SrGeF (R-3m)
functional: PBEsol
remark: doubtful
static dielectric constant: 15.7

Sc3In3AlGaN8 (P2/m)
functional: r²SCAN
static dielectric constant: 61.1

potassium niobium telluride KNbTe2 (#187)
functional: PBEsol
remark: doubtful
static dielectric constant: 15.8

LiAgSO4 (#82)
functional: PBEsol
static dielectric constant: 6.0